First-principles data

a Si dangling bond (backed by three O) with added OH near the interface of SiO2 on Si0.5Ge0.5(001) strained to Si (z = 3.2 Å into amorphous SiO2, with z = 0 at interface 2) was studied in DFT (r2SCAN) (remark: one site in one model; the site was built around H, so may be tight; a lower structure may be missing; not checked against measurements), where its passivation reaction energy (negative = exothermic) with O2 and H2 molecules as reservoirs, EF at mid-gap of Si0.5Ge0.5 equals -5.45 eV and its passivation reaction energy (negative if exothermic) from H2O, releasing 1/2 H2, Fermi level at mid-gap of Si0.5Ge0.5 equals -2.97 eV.
Within HISS, an N dangling bond (backed by two Si) with added OH near the interface of nitrided SiO2 on Si(001) (z = 2.0 Å into amorphous SiO2, with z = 0 at interface 2) (remark: one site in one model; the site was built around H, so may be tight; a lower structure may be missing; not checked against measurements) is found to have a ΔE_pass vs. O2 and H2 molecules, Fermi level at the Si midgap (exothermic < 0) of -1.61 eV and a passivation energy with H2O, releasing 1/2 H2 (negative if exothermic, Fermi level at Si midgap) of 1.14 eV.
an In dangling bond (backed by two P and one O) with added OH near the interface of HfO2 on In-terminated InP(001) (1.0 Å into the InP from interface 2, the lower cation-terminated (001) face of InP against HfO2) was studied in DFT (r2SCAN) (remark: one site in one model; the site was built around H, so may be tight; a lower structure may be missing; the passivant also bonds to other atoms; its depth differs with its charge; not checked against measurements), where its passivation reaction energy (negative = exothermic) with O2 and H2 molecules as reservoirs, EF at mid-gap of InP equals -2.38 eV and its passivation reaction energy (negative if exothermic) from H2O, releasing 1/2 H2, Fermi level at mid-gap of InP equals 0.10 eV.